* amorphous InGaZnO4, O atom (bonded to 3 In and 1 Zn at 1.91 to 2.29 Å), defect-free, quenched sample 6: LAK on r²SCAN geometries (remark: such values missed their lab check; a learned potential made the glass) ¹⁷O NMR quadrupolar coupling parameter C_Q -1.90 MHz